Relaxed structures from a DFT study of Be on C's site next to O on C's site in C (Fd-3m)

They can include metastable forms, forms that only their symmetry keeps from distorting, and reference structures, such as a clean host or a free molecule. Many lattices were held, and may come from another functional. Learned potentials proposed many of the starting structures, and made any amorphous part.

A supercell with the defect (1 Be, 214 C and 1 O atoms), relaxed in r2SCAN:
216
Lattice="0 0 10.6793 0 -10.6793 0 10.6793 0 0" pbc="T T T"
C 4.004 -10.233 0.445
C 7.566 -10.247 0.449
C 5.782 -8.452 0.447
C 9.358 -8.455 0.449
C 2.241 -8.436 0.442
C 0.448 -6.671 0.447
C 4.008 -6.668 0.445
C 7.563 -6.67 0.447
C 2.225 -4.892 0.445
C 5.78 -4.897 0.445
C 9.344 -4.893 0.446
C 0.441 -3.107 0.44
C 4.004 -3.114 0.445
C 7.548 -3.13 0.442
C 2.219 -1.329 0.44
C 5.783 -1.336 0.447
C 0.495 -10.163 0.494
C 9.274 -1.384 0.494
C 3.118 -9.34 1.337
C 6.672 -9.338 1.338
C 1.339 -7.557 1.339
C 4.894 -7.561 1.337
C 8.45 -7.56 1.338
C 3.115 -5.78 1.336
C 6.672 -5.783 1.337
C 10.234 -5.782 1.335
C 1.331 -3.999 1.331
C 4.892 -4.004 1.336
C 8.451 -4.007 1.337
C 3.11 -2.22 1.331
C 6.669 -2.227 1.339
C 10.215 -2.228 1.339
C 1.339 -0.424 1.339
C 4.893 -0.443 1.335
C 10.255 -9.332 1.351
C 8.443 -0.465 1.351
C 2.235 -10.235 2.234
C 5.784 -10.236 2.227
C 9.346 -10.235 2.224
C 4.006 -8.452 2.226
C 7.566 -8.454 2.227
C 0.443 -8.437 2.241
C 2.226 -6.669 2.226
C 5.785 -6.673 2.226
C 9.347 -6.672 2.227
C 0.445 -4.892 2.225
C 4.003 -4.892 2.225
C 7.563 -4.895 2.226
C 2.222 -3.111 2.222
C 5.781 -3.115 2.226
C 9.346 -3.123 2.234
C 0.441 -1.329 2.218
C 4.004 -1.334 2.225
C 7.548 -1.331 2.241
C 1.337 -9.34 3.118
C 4.896 -9.341 3.116
C 8.457 -9.345 3.115
C 3.115 -7.562 3.115
C 6.674 -7.563 3.116
C 10.238 -7.555 3.123
C 1.336 -5.78 3.115
C 4.894 -5.782 3.115
C 8.453 -5.784 3.116
C 3.113 -4.002 3.113
C 6.673 -4.004 3.115
C 10.231 -4.008 3.12
C 1.331 -2.22 3.11
C 4.892 -2.224 3.115
C 8.451 -2.226 3.118
C 3.12 -0.441 3.12
C 6.666 -0.447 3.123
C 10.234 -0.444 3.112
C 0.446 -10.233 4.003
C 4.008 -10.234 4.008
C 7.563 -10.234 4.005
C 2.227 -8.452 4.006
C 5.785 -8.453 4.005
C 9.345 -8.452 4.005
C 0.445 -6.668 4.008
C 4.005 -6.673 4.005
C 7.565 -6.674 4.005
C 2.225 -4.892 4.003
C 5.784 -4.894 4.005
C 9.346 -4.897 4.007
C 0.445 -3.114 4.003
C 4.004 -3.114 4.003
C 7.563 -3.115 4.006
C 2.225 -1.334 4.003
C 5.78 -1.333 4.008
C 9.344 -1.335 4.003
C 3.116 -9.341 4.895
C 6.675 -9.343 4.895
C 10.236 -9.343 4.892
C 1.337 -7.561 4.894
C 4.895 -7.563 4.895
C 8.455 -7.564 4.895
C 3.115 -5.782 4.894
C 6.674 -5.783 4.895
C 10.236 -5.784 4.895
C 1.336 -4.004 4.892
C 4.894 -4.004 4.894
C 8.453 -4.004 4.896
C 3.115 -2.224 4.892
C 6.672 -2.226 4.894
C 10.234 -2.224 4.893
C 1.335 -0.443 4.893
C 4.895 -0.445 4.895
C 8.454 -0.445 4.892
C 2.227 -10.236 5.783
C 5.783 -10.233 5.783
C 9.346 -10.234 5.78
C 0.447 -8.452 5.781
C 4.006 -8.453 5.785
C 7.564 -8.453 5.784
C 2.226 -6.673 5.784
C 5.785 -6.673 5.784
C 9.344 -6.672 5.783
C 0.445 -4.897 5.779
C 4.005 -4.894 5.784
C 7.565 -4.894 5.785
C 2.226 -3.115 5.78
C 5.785 -3.115 5.784
C 9.347 -3.116 5.783
C 0.448 -1.336 5.782
C 4.008 -1.333 5.779
C 7.563 -1.336 5.781
C 1.338 -9.338 6.672
C 4.895 -9.343 6.675
C 8.457 -9.345 6.668
C 3.116 -7.563 6.674
C 6.675 -7.563 6.675
C 10.24 -7.555 6.666
C 1.337 -5.783 6.672
C 4.895 -5.783 6.674
C 8.455 -5.784 6.675
C 3.115 -4.004 6.673
C 6.674 -4.005 6.674
C 10.238 -4.012 6.666
C 1.339 -2.227 6.669
C 4.894 -2.226 6.672
C 8.45 -2.226 6.672
C 3.123 -0.447 6.666
C 6.667 -0.449 6.666
C 10.234 -0.443 6.671
C 0.443 -3.13 7.547
C 2.241 -1.331 7.547
C 0.45 -10.247 7.565
C 4.006 -10.234 7.563
C 7.556 -10.232 7.555
C 2.227 -8.454 7.565
C 5.784 -8.452 7.563
C 9.343 -8.444 7.555
C 0.447 -6.67 7.563
C 4.006 -6.674 7.564
C 7.564 -6.673 7.563
C 2.226 -4.895 7.563
C 5.785 -4.894 7.564
C 9.345 -4.894 7.563
C 4.006 -3.115 7.563
C 7.565 -3.116 7.565
C 5.782 -1.336 7.563
C 9.359 -1.338 7.565
C 10.277 -9.289 8.4
C 1.338 -7.561 8.45
C 6.672 -2.226 8.45
C 10.256 -2.24 8.443
C 1.352 -0.465 8.443
C 8.401 -0.486 8.4
C 3.115 -9.345 8.457
C 6.668 -9.345 8.456
C 4.895 -7.563 8.455
C 8.456 -7.557 8.456
C 3.116 -5.784 8.453
C 6.675 -5.783 8.455
C 10.236 -5.781 8.454
C 1.337 -4.007 8.451
C 4.895 -4.004 8.453
C 8.457 -4.003 8.457
C 3.118 -2.226 8.451
C 4.893 -0.445 8.454
C 2.225 -10.235 9.346
C 5.781 -10.234 9.345
O 9.282 -10.171 9.281
C 4.006 -8.452 9.344
C 7.555 -8.444 9.343
C 2.227 -6.672 9.346
C 5.783 -6.672 9.344
C 9.346 -6.669 9.345
C 0.446 -4.893 9.344
C 4.008 -4.896 9.345
C 7.563 -4.894 9.344
C 2.235 -3.123 9.346
C 5.784 -3.116 9.346
C 9.346 -3.113 9.346
C 0.495 -1.384 9.273
C 4.004 -1.334 9.344
C 0.449 -8.455 9.358
C 7.566 -1.338 9.358
C 4.893 -9.342 10.236
C 3.123 -7.554 10.238
C 6.666 -7.555 10.24
C 10.234 -7.559 10.234
C 1.335 -5.782 10.234
C 4.895 -5.784 10.236
C 8.454 -5.781 10.236
C 3.12 -4.008 10.231
C 6.666 -4.012 10.238
C 10.234 -4.001 10.234
C 1.339 -2.227 10.215
C 4.893 -2.224 10.234
C 3.112 -0.443 10.234
C 6.671 -0.443 10.234
C 1.352 -9.331 10.255
C 8.399 -9.288 10.277
C 8.442 -2.241 10.255
Be 10.252 -0.462 10.253
